First-principles data

r2SCAN molecular dynamics predicts that the recoil ejection of SiBr from the surface of bromine-modified silicon (100) (starting surface: clean, p(2×2) asymmetric dimers, amount added: 5.1 atoms/nm²) (kick along the outward normal to the group SiBr as a whole, which has 3 Si-Si bonds to the surface and whose Si lies 2.10 Å below the highest atom, 1.18 nm² cell at 0 K, one trajectory after a recoil of 17.2 eV) has an atomic-sphere magnetic moment of the SiBr group at t = 77.57 fs of 0.23 Bohr magnetons, an atomic-sphere magnetic moment of the SiBr group at t = 90.94 fs of 0.27 Bohr magnetons and an atomic-sphere magnetic moment of the SiBr group at t = 102.69 fs of 0.30 Bohr magnetons.